- HgSi2O4 [P3m1]: HSE net magnetization 0.00 μ_B/atom
- HfTaGaB3(010) slab [Cmcm]: r²SCAN surface energy per unit area 1.14 J m-2
- ZnSc3InGa4TiO15 [C2/m]: r²SCAN (remark: without LO-TO splitting) top zone-centre optical mode 852 cm-1
- BiScO4 [P2/c]: r²SCAN+rVV10 decomposition energy ΔE_d (compound minus competing phases) 89 meV per atom
- Ti3Pd2C2 [R-3m]: r²SCAN ρ_calc 7.13 g/cm^3, decomposition energy ΔE_d (compound minus competing phases) 54 meV per atom, cohesion energy 6.15 eV/atom, electronic density of states at the Fermi level N(E_F) 0.40 per eV per atom
- SrZn4Te5 [P213]: HSE calculated smallest direct gap 2.20 eV
- YB3C3 [P6322]: HSE ρ_calc 3.28 g/cm^3
- Mg36Hf4BiN3 [P-3m1]: r²SCAN ρ_calc 3.26 g/cm^3, decomposition energy ΔE_d (compound minus competing phases) 37 meV per atom, cohesion energy 2.61 eV/atom, electronic density of states at the Fermi level N(E_F) 0.40 per eV per atom
- Na3NbSe4 [P-421c]: r²SCAN+rVV10 net magnetization 0.00 μ_B/atom
- TaMnCo2 [Fm-3m]: r²SCAN largest local moment 3.56 μ_B, magnetic polarization J 1.33 T, unsigned degree of spin polarisation at E_F 81 %, energy change from FM to the most stable non-FM ordering 115 meV per magnetic atom
- LiMgMnIn13GaAs16 [P1]: r²SCAN+rVV10 modulus of rigidity 25 GPa, elastic modulus (E) 66 GPa
- cristobalite-like boron phosphate(112) slab: r²SCAN surface energy per unit area 0.92 J m-2
- LiV26N27 [P-6m2]: r²SCAN V/N 8.5 A^3/atom
- KYNb3Cl13 [P3]: r²SCAN+rVV10 net magnetization 0.00 μ_B/atom
- Sr2Ta2O7 [Fd-3m]: r²SCAN formation energy from the elements -3.27 eV/atom
- KY4In2N3 [R-3m]: GGA-PBEsol bulk modulus B 71 GPa
- LiCd4Zn6InS12 [P2/m]: r²SCAN+rVV10 V/N 21.6 A^3/atom
- Ra2ZrTaO6 [R-3m]: r²SCAN calculated bandgap energy 0.00 eV
- thoria(11-20) slab [P63/mmc]: r²SCAN+rVV10 surface energy per unit area 0.36 J m-2
- CaLaGe3 [Fmmm]: r²SCAN net magnetization 0.00 μ_B/atom
- Sr(VO)2(AsO4)2 [P212121]: r²SCAN+U calculated smallest direct gap 1.41 eV, calculated energy gap including spin-orbit interaction 1.41 eV
- Tb3Au3Sb4 [I-43d]: r²SCAN ρ_calc 10.62 g/cm^3, decomposition energy ΔE_d (compound minus competing phases) -48 meV per atom
- TaNb2Au(001) slab [P4/nmm]: r²SCAN adsorption energy of the undissociated H2O molecule with the r²SCAN meta-GGA -0.33 eV
- Zn19Hf20N40 [Cm]: r²SCAN bulk modulus B 190 GPa
- O1-cobalt dioxide: r²SCAN ρ_calc 4.92 g/cm^3, cohesion energy 4.47 eV/atom
- VW4Ge2Si [I4/mcm], (100) surface: GGA-PBEsol surface energy per unit area 2.26 J m-2
- Ra3ZnTe4(011) slab [Pnma]: r²SCAN+rVV10 surface energy per unit area 0.47 J m-2
- Ni2Ge [Pnma]: r²SCAN bulk modulus B 185 GPa
- Ge7SiO16 [Fmmm]: r²SCAN V/N 9.1 A^3/atom
- zirconium dialuminide(110) slab [Fd-3m]: r²SCAN surface energy per unit area 1.78 J m-2
- BaSbF7 [P-1]: r²SCAN V/N 14.8 A^3/atom
- cobalt monophosphide [P21/c]: r²SCAN bulk modulus B 195 GPa